{"compound": "Pb7SnS8", "space_group": "P4/mmm", "method": "r2SCAN0", "remark": "doubtful: the k-mesh, or the interpolation on it, may be too coarse", "calculated band gap [eV]": 1.20}
{"compound": "VMnSi2 (vanadium manganese silicide)", "space_group": "F-43m, No. 216", "method": "DFT-r2SCAN", "remark": "doubtful", "average volume per atom [Å^3/atom]": 12.5}
{"compound": "ordered Al0.5In0.5N", "space_group": "P-4m2, No. 115", "system": "+1% [100] uniaxial strain", "method": "r2SCANh", "calculated direct band gap [eV]": 2.152, "measured": "Al0.5In0.5N (alloy, wurtzite, P63mc): optical gap 2.56 eV (film, sputtered on sapphire, degenerate n-type 10^20-10^21 cm-3, Burstein-Moss shifted)"}
{"compound": "Al2SSe2", "space_group": "Cc, No. 9", "system": "-1% equibiaxial strain in (010)", "method": "PET-MAD-S 1.6 (machine-learned potential)", "strain energy Es [meV per atom]": 1.212, "average in-plane stress (σxx + σyy)/2 (tensile > 0) [GPa]": -0.795}
{"compound": "MoCo3Al2 intermetallic", "space_group": "P4/mmm, No. 123", "method": "EAM (force field)", "remark": "doubtful: it relaxed to a cell whose proportions differ from the given one's by over 8%", "frequency of the highest optical mode at Γ in the computed cell [cm⁻¹]": 309.3}
{"compound": "SnZn2GeP4", "space_group": "I-4, No. 82", "method": "GW (G0W0 from HSE06)", "calculated band gap [eV]": 2.14}
{"compound": "HgTl2SiSe4", "space_group": "I-42m, No. 121", "system": "pressure: 0.5 GPa", "method": "DFT-HSE06", "calculated band gap [eV]": 1.41}
{"compound": "Pd6CuAu2Zn3 intermetallic", "space_group": "Cmmm, No. 65", "method": "DFT-PBEsol", "formation enthalpy [eV/atom]": -0.36}
{"compound": "AlGa3As3Sb", "space_group": "R3m, No. 160", "system": "sheared by +3.6% between the [0001] and [1-100] axes", "method": "DFT-PBEsol", "strain energy Es [meV per atom]": 3.321, "shearing stress [GPa]": 1.239}
{"compound": "TaMoAs2 (tantalum molybdenum arsenide)", "space_group": "Imm2, No. 44", "method": "DFT-r2SCAN", "formation enthalpy [eV/atom]": -0.44}
{"compound": "FePt2Ni intermetallic", "space_group": "P4/mmm, No. 123", "system": "+1% (001) biaxial strain, out-of-plane dimension fixed", "method": "DFT-HSE06", "total magnetic moment per atom [μ_B/atom]": 1.43}
{"compound": "Be2CuGaTe4 (beryllium copper gallium telluride)", "space_group": "I-42m, No. 121", "method": "DFT-PBEsol", "B0 [GPa]": 58}